First-principles data

Crystal, Case, Theory, Remark, Result
reaction Ru(CH3)Cp(CO)* → Ru(CH3)(CO)* + (Cp)* on Ru(0001), -, harmonic transition-state theory on rev-vdW-DF2, this method missed its lab check on barriers; DFT didn't follow the whole path, "lg(k_fwd/s⁻¹) at 200 °C 6.7; lg(k_fwd/s⁻¹) at 300 °C 7.8; lg(k_fwd/s⁻¹) at 400 °C 8.6; log10 of the reverse rate constant in s⁻¹ at 300 °C, per site at unit coverages -0.1"
dissociation of adsorbed H2 into 2 adsorbed H atoms on Mo(110) at a H precoverage of 8.0 nm⁻², 1.12 nm² cell, harmonic transition-state theory on rev-vdW-DF2, this method missed its lab check on clean surfaces' barriers; it may split as it lands, lg(k_fwd/s⁻¹) at 200 °C 13.0; lg(k_fwd/s⁻¹) at 300 °C 13.1; lg(k_fwd/s⁻¹) at 400 °C 13.1